Simulation summary

Calculations on pyrite-type PdN₂ in Pa-3 with HSE yield a computed max. energy gap near E_F of 0.200 eV and a computed HOMO-LUMO gap of 0.200 eV.